Simulation summary

CaI2/GeI2 heterobilayer / r²SCAN+rVV10 with HSE06 band edges / Ec(top layer) - Ec(bottom layer): 1.16 eV
MoxW1−xTe2 (x = 0.75)/MgAl2Se4 heterobilayer / r²SCAN+rVV10 with HSE06 band edges / Ec(top layer) - Ec(bottom layer): -0.353 eV
PtSeS/HfS2 heterobilayer / r²SCAN+rVV10 with HSE06 band edges / Ec(top layer) - Ec(bottom layer): 0.258 eV
HfS2/PtTeS heterobilayer / r²SCAN+rVV10 with HSE06 band edges / Ec(top layer) - Ec(bottom layer): 0.386 eV
phosphorene on GaGeTe / r²SCAN+rVV10 with HSE06 band edges / Ec(top layer) - Ec(bottom layer): -0.0258 eV
PbI2/PtTe2 heterobilayer / r²SCAN+rVV10 with HSE06 band edges / Ec(top layer) - Ec(bottom layer): -0.347 eV
YOI/WTeS heterobilayer / r²SCAN+rVV10 with HSE06 band edges / Ec(top layer) - Ec(bottom layer): 1.96 eV
ZrSe2 on GaSe / r²SCAN+rVV10 with HSE06 band edges / Ec(top layer) - Ec(bottom layer): -1.51 eV